DFT results

formula	space group	system	method	remark	formation enthalpy [eV]
HfZr2S6	-	neutral Zr monovacancy (V_Zr) in a sheet, 27-atom cell, from the pure elements	PBE	doubtful: it includes the strain energy of another functional's geometry	6.9
2H-tantalum(IV) sulfide	No. 194	neutral S monovacancy (V_S), 24-atom cell, S-rich	MACE-MPA-0 (machine-learned potential)	doubtful: it includes the strain energy of another functional's geometry	2.4
Ga3N2P	P3m1	neutral Ga-on-N antisite (site 3 of 4), 36-atom cell, from the pure elements	PBE	doubtful: it includes the strain energy of another functional's geometry	4.3
InGaO3	R-3	neutral Cu interstitial, 40-atom cell, from the pure elements	PBEsol	-	3.2
monoclinic CoNi3Si4	No. 6	neutral Ni monovacancy (V_Ni) (site 1 of 3), 32-atom cell, from the pure elements	PBE	doubtful: it includes the strain energy of another functional's geometry	1.9
tetragonal tungsten(VI) oxide	No. 123	neutral O monovacancy (V_O) (site 2 of 2), under -1% of biaxial strain in the (001) plane, 32-atom cell, W-rich	PBE	doubtful: it includes the strain energy of another functional's geometry	-0.3
θ-tantalum mononitride	-	neutral Ta monovacancy (V_Ta), 36-atom cell, N-rich	PET-OMAD-S (machine-learned potential)	-	-0.3
Ga5Al3As8	P3m1	neutral Ga vacancy (site 3 of 5), 48-atom cell, from the pure elements	SevenNet-l3i5 (machine-learned potential)	-	2.3
orthorhombic cadmium diphosphide	-	neutral P monovacancy (V_P) (site 1 of 2), 24-atom cell, Cd-rich	PBE	-	1.8
rhombohedral AgCu3O2	No. 166	neutral Ag monovacancy (V_Ag), 24-atom cell, from the pure elements	r2SCAN+D3(BJ)	-	0.7
cubic ordered Al0.25In0.75P	No. 215	neutral antisite Al on the In sublattice (Al_In), 32-atom cell, from the pure elements	RPBE	doubtful: it includes the strain energy of another functional's geometry	-1.1
Nb3Ga2	P4/mbm	neutral Nb vacancy (4-fold site), 30-atom cell, Ga-rich	MACE-MPA-0 (machine-learned potential)	-	2.2
monoclinic zinc sulphide	No. 8	neutral antisite S on the Zn sublattice (S_Zn) (site 5 of 5), 30-atom cell, Zn-rich	PBEsol	-	5.4
parascandolaite (potassium magnesium trifluoride)	-	neutral K monovacancy (V_K), 40-atom cell, from the pure elements	PBE+D3	doubtful: it includes the strain energy of another functional's geometry	7.1
K4HgP2	R-3m	neutral P-on-Hg antisite, 28-atom cell, from the pure elements	PBE+D3(BJ)	doubtful: it includes the strain energy of another functional's geometry	0.6
HgZnSeSO8	Pm	neutral O vacancy (site 3 of 6), 24-atom cell, from the pure elements	LDA	doubtful: it includes the strain energy of another functional's geometry	2.9